DFT results

We ran PBEsol on r2SCAN+rVV10 geometries on a freestanding (001)-oriented tetragonal ZrO₂ (P42/nmc) thin film with a thickness of 12 cation layers (indexed on a 3.6 × 3.6 × 5.2 Å cell, bare) (remark: not checked against measurements) and found that its surface energy (mean of both faces) is 1.36 J/m², its energy relative to the bulk monoclinic (P21/c) phase is 261.3 meV per cation, its energy of the crystal that it was cut from relative to the bulk monoclinic (P21/c) phase is 78.7 meV per cation and its magnitude of the difference between its faces' vacuum levels is 0.00 eV.
When a vacuum-separated Hf₀.₅Zr₀.₅O₂ (111) slab containing 5 cation layers and constructed from the monoclinic structure (space group P21/c) (Hf and Zr in alternate planes, with 1 × (3 O replaced by 2 N) on each face per 49 Å² cell) is calculated with one-shot HSE06 on r2SCAN+rVV10 orbitals and geometries (remark: not checked against measurements), the surface energy (mean of both faces, relative to the crystal and free NH3 and H2O at 0 K) is 2.87 J/m², the energy relative to the bulk monoclinic (P21/c) phase and free NH3 and H2O at 0 K is 877.5 meV per cation, the energy change from the bare film (per 3 O replaced by 2 N, taking up NH3 and giving off H2O, negative if favorable) is 4.819 eV and the change in ionisation energy from the bare film (from the bulk band edge, mean of both faces) is -0.73 eV.
We ran r2SCAN on r2SCAN+rVV10 geometries on a freestanding (001)-oriented tetragonal HfO₂ (P42/nmc) thin film with a thickness of 6 cation layers (indexed on a 3.6 × 3.6 × 5.2 Å cell, at +1.5% biaxial strain, bare) (remark: not checked against measurements; it may have no barrier to the lower form; only metastable) and found that its surface energy (mean of both faces, relative to the equally strained crystal) is 1.40 J/m², its energy relative to the bulk monoclinic (P21/c) phase without strain is 549.0 meV per cation and its magnitude of the difference between its faces' vacuum levels is 0.00 eV.
When VSi₂(20-21) surface (space group P6₂22, #180) (outer planes as cut: VSi2/V/Si2/Si at depths of 0.0/0.6/0.7/1.2 Å) is calculated with r2SCAN+rVV10//rev-vdW-DF2 (remark: not checked against measurements), the surface energy is 2.68 J/m².
When a (11-20) slab in vacuum with 10 cation layers cleaved from bulk wurtzite ZnO (space group P6_3mc) (in-plane lattice relaxed, with areas as cut, bare) is calculated with PBEsol on r2SCAN+rVV10 geometries (remark: not checked against measurements), the surface energy (mean of both faces) is 1.04 J/m², the energy relative to the bulk wurtzite (P63mc) phase is 188.9 meV per cation and the magnitude of the difference between its faces' vacuum levels is 0.00 eV.
We ran RPBE//rev-vdW-DF2 on the (110) surface of Mo3Al (space group Pm-3n) (outer planes as cut: Al2/Mo2/Mo2/Mo2 at depths of 0.0/0.9/1.8/2.6 Å) (remark: not checked against measurements) and found that its surface energy (at mid-range chemical potentials) is 2.18 J/m².
When the 7-cation-layer CeO₂(100) slab (fluorite, Fm-3m) in vacuum (bare) is calculated with r2SCAN on r2SCAN+rVV10 geometries (remark: not checked against measurements), the surface energy (mean of both faces) is 1.68 J/m², the energy relative to the bulk cubic (fluorite, Fm-3m) phase is 440.7 meV per cation and the magnitude of the difference between its faces' vacuum levels is 0.00 eV.
We ran LDA on r2SCAN+rVV10 geometries on a (11-20) slab in vacuum with 10 cation layers cleaved from bulk wurtzite AlN (space group P6_3mc) (with 3 H2O taken up on each face per 27 Å² cell) (remark: the same calculation in r2SCAN+rVV10 missed its lab check) and found that its surface energy (mean of both faces, relative to the crystal and free H2O at 0 K) is -2.63 J/m² and its energy change from the bare film (per H2O taken up, negative if favorable) is -2.895 eV.
We ran rev-vdW-DF2 on TaAl₃(211) surface (space group I4/mmm, #139) (outer planes as cut: Al/Al/Al/Ta at depths of 0.0/0.4/0.8/1.3 Å, axes: 3.8 × 3.8 × 8.6 Å) (remark: not checked against measurements) and found that its surface energy (at mid-range chemical potentials) is 1.77 J/m², its surface energy (Al-poor limit) is 1.89 J/m² and its surface energy (Al-rich limit) is 1.66 J/m².
We ran r2SCAN+rVV10//rev-vdW-DF2 on IrSi(001) surface (space group Pnma, #62) (outer planes as cut: Si/Si/Ir/Ir at depths of 0.0/0.8/1.7/2.3 Å, axes: 5.6 × 3.3 × 6.3 Å) (remark: not checked against measurements) and found that its surface energy (at mid-range chemical potentials) is 2.82 J/m².
When Al₂Pt(310) surface (space group Fm-3m, #225) is calculated with rev-vdW-DF2 (remark: not checked against measurements), the surface energy is 1.80 J/m².
We ran LDA on r2SCAN+rVV10 geometries on a self-standing TiO₂(100) film of 6 cationic layers derived from the bulk brookite structure (indexed on a 9.2 × 5.4 × 5.1 Å cell, with 1 × (O replaced by 2 Cl) on each face per 28 Å² cell) (remark: not checked against measurements) and found that its surface energy (mean of both faces, relative to the crystal and free HCl and H2O at 0 K) is 0.65 J/m², its energy change from the bare film (per O replaced by 2 Cl, taking up HCl and giving off H2O, negative if favorable) is -0.970 eV and its magnitude of the difference between its faces' vacuum levels is 0.00 eV.
We ran r2SCAN+rVV10 on rescaled PBEsol geometries on the crystal surface cut parallel to the (9 -1 1) plane of Pb (space group Fm-3m, #225) (unreconstructed, vicinal to (100)) (remark: not checked against measurements) and found that its surface energy is 0.52 J/m².
When Mo₃Si(211) surface (space group Pm-3n, #223) (outer planes as cut: Mo2/Mo2Si2/Mo2/Mo2 at depths of 0.0/0.5/1.0/2.0 Å) is calculated with RPBE//rev-vdW-DF2 (remark: not checked against measurements), the surface energy is 2.44 J/m².
When a free-standing (101) film of 6 cation layers cut from rutile (P42/mnm) SnO2 (in-plane lattice relaxed, with areas as cut, bare) is calculated with LDA on r2SCAN+rVV10 geometries (remark: not checked against measurements), the surface energy (mean of both faces) is 1.74 J/m², the energy relative to the bulk rutile (P42/mnm) phase is 491.2 meV per cation and the magnitude of the difference between its faces' vacuum levels is 0.00 eV.
When a β-Ga₂O₃(001) slab in vacuum (6 cation layers, bulk space group C2/m) (indexed on a 12.2 × 3.0 × 5.8 Å cell, 2×1 cell, with 1 × (O replaced by 2 Cl) on each face per 37 Å² cell) is calculated with PBEsol on r2SCAN+rVV10 geometries (remark: not checked against measurements), the surface energy (mean of both faces, relative to the crystal and free HCl and H2O at 0 K) is 0.64 J/m², the energy relative to the bulk β (C2/m) phase and free HCl and H2O at 0 K is 124.5 meV per cation, the energy change from the bare film (per O replaced by 2 Cl, taking up HCl and giving off H2O, negative if favorable) is -1.802 eV and the magnitude of the difference between its faces' vacuum levels is 0.00 eV.
When the (113) surface of CoSi2 (fluorite structure, unreconstructed, terrace ending in a whole Si-Co-Si layer, vicinal to (111), third lowest-energy edge termination in PBEsol at midway chemical potentials, whose least coordinated atom is Co with 4 neighbours, with 1 fewer Si atom per period than the crystal and its terraces would have) is calculated with LDA on rescaled PBEsol geometries (remark: not checked against measurements), the surface energy (chemical potentials midway between the pure elements' limits) is 2.73 J/m².
When HfSi(110) surface (space group Pnma, #62) (outer planes as cut: Si/Hf/Hf/Si at depths of 0.0/0.4/0.9/1.4 Å, axes: 6.9 × 3.8 × 5.2 Å) is calculated with optB88-vdW//rev-vdW-DF2 (remark: not checked against measurements), the surface energy is 1.91 J/m².
When the (11-20) surface of NbSi2 (space group P6422) (outer planes as cut: Si2/Nb2Si2/NbSi2/Si2 at depths of 0.0/0.1/1.3/2.4 Å) is calculated with optB88-vdW//rev-vdW-DF2 (remark: not checked against measurements), the surface energy is 2.04 J/m².
When the (100) surface of ScSi (space group Cmcm) (axes: 4.0 × 9.9 × 3.7 Å) is calculated with rev-vdW-DF2 (remark: not checked against measurements), the surface energy is 2.03 J/m².
We ran optB88-vdW//rev-vdW-DF2 on Mo₅Si₃(100) surface (space group I4/mcm, #140) (outer planes as cut: Mo2/Mo2Si2/Mo2/Si2 at depths of 0.0/0.7/1.5/2.4 Å, axes: 9.7 × 9.7 × 4.9 Å) (remark: not checked against measurements) and found that its surface energy (at mid-range chemical potentials) is 2.93 J/m².
When an unsupported (100) nanosheet of 8 cation layers taken from cubic rock-salt MgO (Fm-3m) (2×2 cell, with 1 NH3 taken up on each face per 35 Å² cell) is calculated with LDA on r2SCAN+rVV10 geometries (remark: not checked against measurements), the surface energy (mean of both faces, relative to the crystal and free NH3 at 0 K) is 0.88 J/m², the energy relative to the bulk rock salt (Fm-3m) phase and free NH3 at 0 K is 119.8 meV per cation and the energy change from the bare film (per NH3 taken up, negative if favorable) is -0.694 eV.
When a (0001) slab in vacuum with 6 cation layers cleaved from bulk wurtzite GaN (space group P6_3mc) (2×2 cell, with 3 × (F⁻ added on the positive face and H⁺ added on the negative face) per 35 Å² cell) is calculated with PBEsol on r2SCAN+rVV10 geometries (remark: not checked against measurements), the surface energy (mean of both faces, relative to the crystal and free HF at 0 K) is 0.17 J/m², the energy relative to the bulk wurtzite (P63mc) phase and free HF at 0 K is 30.5 meV per cation and the energy change from the bare film (per pair of charges put on the faces, taking up HF, negative if favorable) is -4.265 eV.
When TiN(331) surface (space group Fm-3m, #225) (unreconstructed, vicinal to N-ended (111), lowest-energy edge termination in PBEsol at midway chemical potentials, whose least coordinated atom is N with 3 neighbours, with 0.67 fewer N atoms per period than the crystal and its terraces would have) is calculated with RPBE on rescaled PBEsol geometries (remark: not checked against measurements), the surface energy (chemical potentials midway between the pure elements' limits) is 2.46 J/m².